crystal; theory; remark; energy of the substitutional V above the most stable state of V there [eV]; energy of the pair of substitutional V and a vacancy on Ru sites above the most stable state of V there [eV]; energy of the V interstitial or interstitialcy above the most stable state of V there [eV]
V diffusion along the Σ7 (21-30)[0001] symmetric tilt grain boundary in hcp Ru; GGA-PBEsol; the same calculation in r2SCAN missed its lab check; 0.00; 1.28; 1.28